Formula & Case & Functional & Remark & Electron affinity [eV] \\
\hline
MoTe2 & two-dimensional (2D) nanosheet & PBEsol & - & 3.73 \\
SnSe & two-dimensional (2D) nanosheet, biaxially strained in plane by +0.75% & PBE & - & 3.51 \\
GaS & two-dimensional (2D) nanosheet & rSCAN & - & 3.70 \\
MnTiCl6 & two-dimensional (2D) nanosheet, biaxially strained in plane by -1.2% & PBEsol & - & 5.55 \\
MoSSe & two-dimensional (2D) nanosheet & LDA & doubtful & 4.49 \\
CdSe & two-dimensional (2D) nanosheet & PBE & - & 4.64 \\
GeSb2SeTe3 & two-dimensional (2D) nanosheet & SCAN & doubtful & 5.28 \\
GeSe & two-dimensional (2D) nanosheet, biaxially strained in plane by +1.5% & PBEsol & - & 3.49 \\